{"formula": "Nb2O5", "sg": "Pbam, no. 55", "experiment": "Nb2O5 (phase not stated): formation enthalpy -1901 kJ/mol (298 K)", "xc": "LDA", "ΔH_f [eV/atom]": -2.92}
{"formula": "GeNb3", "sg": "Pm-3m, no. 221", "xc": "LDA", "remark": "doubtful: it includes the strain energy of another functional's geometry", "ΔH_f [eV/atom]": -0.22}
{"formula": "Ga3In5P8", "sg": "C2, no. 5", "xc": "PBEsol", "ΔH_f [eV/atom]": -0.06}
{"formula": "SnCdZn2O4", "sg": "Pm", "xc": "vdW-DF-C09", "ΔH_f [eV/atom]": -1.50}
{"formula": "HfO8V3", "sg": "P-4m2, no. 115", "xc": "PBEsol", "ΔH_f [eV/atom]": -2.53}
{"formula": "AlAs2Ga", "sg": "Cc, no. 9", "xc": "PET-MAD-S 1.6 (machine-learned potential)", "ΔH_f [eV/atom]": -0.52}
{"formula": "Ag5In3O4", "sg": "P2, no. 3", "xc": "PBEsol+D3(BJ)", "remark": "doubtful: it includes the strain energy of another functional's geometry", "ΔH_f [eV/atom]": -0.22}
{"formula": "I2P5", "sg": "R-3m, no. 166", "xc": "MACE-MPA-0 (machine-learned potential)", "remark": "doubtful: it includes the strain energy of another functional's geometry", "ΔH_f [eV/atom]": 0.25}
{"formula": "HfS4Sn", "sg": "Cmmm, no. 65", "xc": "PBE", "remark": "doubtful: it includes the strain energy of another functional's geometry", "ΔH_f [eV/atom]": -0.83}
{"formula": "B3Pd4", "sg": "C2/c, no. 15", "xc": "PBE", "remark": "doubtful: it includes the strain energy of another functional's geometry", "ΔH_f [eV/atom]": -0.01}
{"formula": "OsPt2", "sg": "Immm, no. 71", "xc": "PBEsol", "remark": "doubtful: it includes the strain energy of another functional's geometry", "ΔH_f [eV/atom]": 0.16}
{"formula": "GaIn4P5", "sg": "I-4m2, no. 119", "xc": "PET-OMAD-S (machine-learned potential)", "ΔH_f [eV/atom]": -0.23}
{"formula": "Al3V3As8", "sg": "R3", "xc": "PET-OMat-S (machine-learned potential)", "ΔH_f [eV/atom]": 0.02}
{"formula": "Hf2N5Nb2Ti", "sg": "Immm, no. 71", "xc": "PBE", "remark": "doubtful: it includes the strain energy of another functional's geometry", "ΔH_f [eV/atom]": -1.39}
{"formula": "Co2OS", "sg": "P3m1, no. 156", "xc": "PBE", "remark": "doubtful: it includes the strain energy of another functional's geometry", "ΔH_f [eV/atom]": -0.47}
{"formula": "defect chalcopyrite Ga2HgTe4", "sg": "I-4, no. 82", "xc": "MACE-MPA-0 (machine-learned potential)", "ΔH_f [eV/atom]": -0.33}
{"formula": "AgNiAsCl", "sg": "R3m", "xc": "PBEsol", "ΔH_f [eV/atom]": -0.15}
{"formula": "Ge3Si3Sn2", "sg": "Cm, no. 8", "xc": "PBE", "remark": "doubtful: it includes the strain energy of another functional's geometry", "ΔH_f [eV/atom]": 0.09}
{"formula": "GaIn4N6Sc", "sg": "Cm, no. 8", "xc": "optB88-vdW", "remark": "doubtful: it includes the strain energy of another functional's geometry", "ΔH_f [eV/atom]": -0.39}
{"formula": "Au2La3NaO6", "sg": "C2/m, no. 12", "xc": "revPBE", "ΔH_f [eV/atom]": -2.29}
{"formula": "Hf2O6Sn", "sg": "P-3m1, no. 164", "xc": "r2SCAN", "ΔH_f [eV/atom]": -3.10}
{"formula": "O3PV", "sg": "R3m, no. 160", "xc": "PBEsol", "remark": "not the ground state", "ΔH_f [eV/atom]": -1.84}
{"formula": "CoPtB2", "sg": "Amm2", "xc": "RPBE", "remark": "doubtful: it includes the strain energy of another functional's geometry", "ΔH_f [eV/atom]": -0.07}
{"formula": "CuO3Zn2", "sg": "P3m1, no. 156", "xc": "vdW-DF-C09", "ΔH_f [eV/atom]": -1.24}